Sb (elemental antimony) [Im-3m], at 1 GPa; LDA (VWN); calculated electronic band gap: 0.0 eV [experiment: Sb (amorphous) at ambient pressure: band gap 0.1 eV]